First-principles data

When an O atom (bonded to 3 In and 1 Zn; 3.00 Å from the defect) at an O vacancy (charge 0; the missing O was bonded to 1 In, 1 Ga and 1 Zn; nearest metals In at 1.4 Å, Ga at 1.4 Å, Zn at 2.6 Å, Zn at 3.4 Å and Zn at 3.5 Å) in reduced-density amorphous InGaZnO4 (ρ = 5.24 g cm⁻³) is calculated with HSE06 on r²SCAN geometries (remark: such values missed their lab check; a learned potential made the glass), the C_Q(¹⁷O) is 3.12 MHz.